First-principles data

alpha-quartz SiO2 (space group P3_221), aluminum-carbon pair (Al_Si–C_Si), charge -1, C1 symmetry, local vibrational mode: the 5th highest of 5, in a phonon gap by r2SCAN → vibration angle of the defect's C atom with respect to the c-axis 60 degrees
wurtzite GaN (space group P63mc), interstitial N, charge -1, Cs symmetry, local vibrational mode: the 4th highest of 5, in a phonon gap by r2SCAN → vibration angle of the defect's N atom with respect to the c-axis 86 degrees